Q: What does rVV10 give for Tl3TeCl in No. 12 (remark: without LO-TO splitting)?
A: The highest phonon wavenumber at q = 0 (without LO–TO splitting) is 128 cm-1.

Task: estimate the DFT-HSE06 result for CoGe2 in Cmce (+3% biaxial strain in the (100) plane) (remark: without LO-TO splitting).
Answer: highest phonon wavenumber at q = 0 (without LO–TO splitting) 283 cm-1